CuCoP [P4/nmm] was studied in PET-OMat-S (machine-learned potential), where its lowest optical-branch frequency at the BZ center (negative for an imaginary mode) equals 70.26 cm-1. Within DFT-PBEsol, MgLaAgAu [R3m] is found to have a lowest optical-branch frequency at the BZ center (negative for an imaginary mode) of 79.78 cm-1, a phonon-limited basal-plane resistivity at 300 K of 16.93 μΩ-cm, a phonon resistivity ρ_ph parallel to c at T = 300 K of 37.41 μΩ-cm, an electron-phonon coupling constant λ of 0.436 and an electronic MFP λ_e (T = 300 K) of 6.084 nm. Within DFT-PBEsol, HfCu₂Zn [P4/mmm] (lattice parameters set to HfIr₂Zn values) is found to have a product of resistivity and electron mean free path along the c direction of 5.650 10⁻¹⁶ Ω m². Within DFT-PBEsol, Ta₃Te [Pm3̄n] is found to have a formation energy from the elements of 0.0 eV per atom. As measured, unstrained MnCo2Si (L21, Fm-3m) has an ordered moment of 3.6 μB (for Mn). Heusler MnCo₂Si (+4.5% (110) biaxial strain, out-of-plane dimension fixed) was studied in DFT-PBEsol, where its DOS near E_F (about ±0.2 eV) equals 0.336 states/eV per atom, its average Fermi velocity equals 4.752 10⁵ m/s, its degree of spin polarisation around E_F equals 98.19 %, its largest on-site spin moment equals 3.025 μ_B, its E_strain equals 68.22 meV/atom and its avg. in-plane stress (+ = tension) equals 20.03 GPa. Within r2SCAN+rVV10, TiVNi [I4mm] (lattice parameters set to TiNbNi values) is found to have a basal-plane ρλ of 13.16 10⁻¹⁶ Ω m² and a product of resistivity and electron mean free path along the c direction of 17.77 10⁻¹⁶ Ω m². Sc₂Se₂Te [R3̄m] was studied in r2SCAN+rVV10, where its crystallographic density D_x equals 4.732 g/cc, its mean nearest-neighbor separation equals 2.697 Å, its a-axis length equals 3.975 Å, its c-axis lattice parameter equals 28.89 Å and its Sc-site bond length averaged over the 6 nearest neighbours equals 2.822 Å. Within SOGGA, BeZn3S3Se [R3m] is found to have a formation energy from the elements of -0.8 eV per atom.